LC-ωPBE-D3(BJ)/SMD//B3LYP-D4 with no outer waters and a literature proton hydration energy run on dissociation equilibrium [Fe(C2H7NO)(H2O)4]²⁺ ⇄ H⁺ + [Fe(C2H7NO)(OH)(H2O)2]⁺ + H2O in aqueous medium, ligand, in any protonation state: ethanolamine (remark: the same calculation in ωB97M-V/SMD missed its lab check; the method's mean absolute error on like measurements is 4.1 log units) finished: acid dissociation exponent at 25 °C = 9.3